Simulation summary

With HSE06, we obtain for a neutral Zn antisite on the Cu site (site 3 of 3) in Cu9 Zn2 Zr1 (space group C2/m) (36 atoms per supercell) an electronic density of states near the Fermi level (within about 0.4 eV) of 0.376 states/eV per atom.

Calculations on the (110) surface of MnAl4 (space group I4/m) (13.2 Å film) with MACE-MPA-0 (machine-learned potential) yield a surface formation energy of 1.35 J m-2.

With PBEsol, we obtain for the (100) surface of MgPt2Si2 (space group C2/m) (9.9 Å film) a surface formation energy of 1.46 J m-2.

With r2SCAN+D3(BJ)-ATM, we obtain for Ag2 Ga4 V1 Zr1 (space group P4mm) a near-E$_{F}$ spin polarization of 9.99 % and a largest local spin magnetic moment μ$_{spin}$ of 2.009 μB.

With PBEsol, we obtain for a Pt atom occupying a Ni lattice site (site 1 of 3) in Co4 Cu3 Ni3 (space group P3m1) (8.33% Pt-doped) an electronic density of states near the Fermi level (within about 0.4 eV) of 0.970 states/eV per atom, a near-E$_{F}$ spin polarization of -59.43 %, a net spin magnetisation per cell of 32.85 μB and a largest local spin magnetic moment μ$_{spin}$ of 1.749 μB.

With r2SCAN+D3(BJ), we obtain for the (101) surface of V3W2Al (space group P4/mmm) (11.7 Å film) a WF of 3.75 eV.

With EV93, we obtain for Pt1 Se4 Zr1 (space group C2/m) a hole eff. mass (directional harmonic avg.) of 0.678 m₀.

Calculations on Sr3CaAg4 (space group P4/mmm) with r2SCAN+SOC yield an electronic density of states near the Fermi level (within about 0.4 eV) of 0.678 states/eV per atom.

Calculations on the (0 0 1) surface of vanadium(III) oxyfluoride (space group P4$_{1}$2$_{1}$2) (9.1 Å thick film) with r2SCAN yield an ionization potential of 3.93 eV.

Calculations on a 2D form of Fe1 Nb1 Se2 (space group P2$_{1}$/c) (1 ML) with r2SCAN+D3(BJ) yield a WF of 4.71 eV.

With OFR2, we obtain for Ba1 Ni3 Zn2 (space group P6/mmm) (remark: doubtful: it includes the strain energy of another functional's geometry) a formation energy from the elements of -0.14 eV per atom.

With PBEsol, we obtain for a Ge atom occupying a vanadium lattice site in aluminium orthovanadate (space group F$\bar{4}$3m) (on 1 of 4 sublattice sites) a net spin magnetisation per cell of 1 μB and a largest local spin magnetic moment μ$_{spin}$ of 0.134 μB.

Calculations on the (1 0 0) surface of Bi2 In3 Sr2 (space group C2/m) (11.2 Å thick film) with r2SCAN yield a WF of 3.64 eV.

Calculations on the (1 0 0) surface of B2 Ta2 W1 (space group P4/mbm) (12.1 Å thick film) with HSE06 yield an electronic density of states near the Fermi level (within about 0.2 eV) of 0.320 states/eV per atom.

With MS-B86bl, we obtain for Cr1 In1 Se3 (space group Cmc2$_{1}$) a largest local spin magnetic moment μ$_{spin}$ of 3.106 μB.

With r2SCAN, we obtain for a neutral vacant Hf site in As2 Hf1 Ni7 (space group I4/mmm) (50 atoms per supercell) an electronic density of states near the Fermi level (within about 0.4 eV) of 0.507 states/eV per atom.

With optB88-vdW, we obtain for ordered ZrSe$_{0.5}$S$_{0.5}$ (space group Pc) a mean atomic volume of 19.2 Å³ per atom.

Calculations on Cu2 I4 Zn1 (space group I$\bar{4}$2m) with HSE06 yield a unit-cell parameter a of 6.163 Å, a c-axis lattice parameter of 11.99 Å, a crystallographic density D$_{x}$ of 5.105 g/cm³, a mean nearest-neighbour (NN) spacing of 2.640 Å and a shortest interatomic distance of 2.638 Å.

Calculations on Al16 Ir7 Ti6 (space group Fm$\bar{3}$m) with LDA (remark: doubtful) yield an electronic density of states near the Fermi level (within about 0.4 eV) of 0.533 states/eV per atom.

Calculations on a Zn atom occupying a Ga lattice site (8-fold site) in Ga3 Pd1 Pt4 Sr2 (space group P$\bar{4}$m2) (on 1 of 12 sublattice sites) with r2SCAN yield a unit-cell parameter a of 4.204 Å, a c-axis lattice parameter of 11.03 Å, an average of the 8 shortest interatomic distances from the doping site of 2.795 Å and a volumetric strain based on volume per atom of -0.111 %.

With HISS, we obtain for the (1 0 1) surface of Ge4 Pd5 Pt4 (space group I4/m) (7.4 Å thick film) (remark: doubtful: it includes the strain energy of another functional's geometry) a surface formation energy of 1.24 J m-2.

With r2SCAN, we obtain for the (1 0 0) surface of Ag1 Al1 Mg2 Se4 (space group I$\bar{4}$2m) (11.9 Å thick film) an electron affinity χ of 4.55 eV.

With r2SCAN+D3(BJ), we obtain for an O atom occupying a S lattice site (next to 1 Nb and 2 Ta) in Nb2 S8 Ta1 W1 (space group Pmm2) (on 1 of 16 sublattice sites) a substitutional energy of -1.79 eV.

Calculations on PbSn2S2Se (space group Cmc21) with LDA (remark: doubtful) yield a hole eff. mass (directional harmonic avg.) of 0.351 m₀.

Calculations on Nb1 Pd5 Zn1 (space group P4/mmm) with r2SCAN+rVV10 yield an electronic density of states near the Fermi level (within about 0.4 eV) of 0.234 states/eV per atom.

Calculations on a neutral Hg antisite on the Se site in ordered Cd$_{0.25}$Hg$_{0.75}$Se$_{0.25}$Te$_{0.75}$ (space group Amm2) (32 atoms per supercell) with HSEsol+SOC yield a theoretical largest spacing between adjacent energy levels near the Fermi level of 0.277 eV and a theoretical electronic gap between occupied and empty levels of 0.277 eV.

Calculations on the neutral Br self-interstitial in Br6 Ge1 Tl1 Y1 (space group P312) (27 atoms per supercell) with HSE06 yield a theoretical largest spacing between adjacent energy levels near the Fermi level of 2.771 eV, a theoretical electronic gap between occupied and empty levels of 0.692 eV, a net spin magnetisation per cell of 1 μB and a largest local spin magnetic moment μ$_{spin}$ of 0.240 μB.

Calculations on Co1 Ni1 Sb1 Sn1 (space group Pmma) with PBEsol+DMFT yield a largest screened d-shell local moment in the paramagnetic phase of 0.180 μB, a largest instantaneous d-shell moment m$_{inst}$ of 1.372 μB and a quasiparticle mass enhancement of 1.334.

With HSE06, we obtain for Hg1 Li2 Se4 Si1 (space group I$\bar{4}$2m) a theoretical largest spacing between adjacent energy levels near the Fermi level of 2.217 eV and a theoretical electronic gap between occupied and empty levels of 2.217 eV.

With r2SCAN+rVV10, we obtain for the (1 1 0) surface of Ni1 Ru1 Sc2 (space group Fm$\bar{3}$m) (4.4 Å thick film) a WF of 3.75 eV.

Calculations on Al2 Ga3 N3 Sb2 (space group Cm) with r2SCAN yield an average distance d$_{avg}$ from Sb to the 4 nearest atoms of 2.776 Å.

With r2SCAN, we obtain for Ta2CrS6 (space group P-31m) (remark: doubtful: it includes the strain energy of another functional's geometry) an enthalpy of mixing ΔH$_{mix}$ from the P$\bar{3}$m1 end members TaS$_{2}$ and CrS$_{2}$ of -168.7 meV/atom.